| Crystal | Method | Valence offset (film less substrate) [eV] | Conduction offset (film less substrate) [eV] |
|---|---|---|---|
| Pm-3m Sr3BiN(100) on I41/a AgTcO4(001) | r2SCAN+rVV10 with HSE06 band edges | 2.38 | 0.59 |